Computed values

| formula | space group | system | theory | remark | result |
|---|---|---|---|---|---|
| hafnium zirconate | P21 | Ba atom occupying a Zr lattice site, an ordered alloy | DD-RSH-CAM | this charge state isn't settled | r_min(Ba–O), charge state q = +4 2.45 angstrom; Ba off-site displacement, q = +4 0.44 angstrom; r_min(Ba–O), charge state q = +2 2.43 angstrom; Ba off-site displacement, q = +2 0.42 angstrom; r_min(Ba–O), charge state q = 0 2.45 angstrom; Ba off-site displacement, q = 0 0.45 angstrom |
| atomic I adsorbed on Ru/Si-terminated CsCl-type RuSi(110) precovered with 3.1 PF3 per nm² | - | 0.97 nm² cell | rev-vdW-DF2 | - | Bader charge on the adsorbate (net) -0.20 e; change in surface work function after adsorption -0.06 eV; highest harmonic vibrational frequency of the adsorbate 114 cm⁻¹ |
| Ge on Si's site near the interface of SiO2 on Si0.75Ge0.25(001) strained to Si | - | 5.5 Å into the amorphous SiO2 from interface 2, at a site bonded to 4 O | HISS | one site in one model; shallow levels aren't counted | charge state stable throughout the band gap of Si0.75Ge0.25 0.00 e |
| Ti5Si3 | P63/mcm | interstitial C next to a vacancy of Ti, vacancy on the 6g Ti site | DFT (PBEsol) | not checked against measurements; a lower pair with a displaced host atom isn't counted; probably only metastable against splitting into two defects | formation energy relative to the most stable C site in the extreme Ti-rich limit, where a native defect has zero formation energy 4.92 eV; formation energy relative to the most stable C site in the extreme Si-rich limit, where a native defect has zero formation energy 3.50 eV; defect formation energy relative to the lowest-energy C site, with chemical potentials halfway between their extremes 4.21 eV |